- bare Si(100), with buckled dimers (p(2×2)), surface Si atom (bonded to 3 Si, and to C of the adsorbate; 0.2 Å below the adsorbate-free surface's top heavy atom) beside reacted SiMe3(OMe) (split into C3H9OSi (on Si) and CH3 (on Si)), coverage 0.85 per nm²: HSE06 ΔSCF on r2SCAN+rVV10 geometries (remark: its lab check passed, but had no case like this; other products may be lower) Si 2p3/2 core-level binding energy (CLBE, from the surface's pre-adsorption vacuum level, aligned to one measured peak) 104.30 eV, binding energy offset of the silicon 2p3/2 photoemission peak from the substrate's own peak 0.01 eV
- non-crystalline SiO<sub>2</sub> carrying 4.1 Si-CH<sub>3</sub> terminations per nm² of surface, surface Si atom (bonded to 2 O and C, and to F of the adsorbate; 1.9 Å below the adsorbate-free surface's top heavy atom) beside reacted BF3 (split into CH3BF2 (with CH3 from the slab, with no bond to the surface) and F (on Si)), coverage 0.69 per nm²: r2SCAN ΔSCF on r2SCAN+rVV10 geometries (remark: its lab check passed, but had no case like this; one small patch, and a learned potential made the glass; other products may be lower) Si 2p3/2 core-level binding energy (CLBE, from the surface's pre-adsorption vacuum level, aligned to one measured peak) 107.74 eV, binding energy offset of the silicon 2p3/2 photoemission peak from the substrate's own peak -0.35 eV, Si 2p3/2 XPS shift due to initial-state effects, measured from the substrate's own peak -0.46 eV, final-state component of the Si 2p3/2 CLS (referenced to the substrate line) 0.11 eV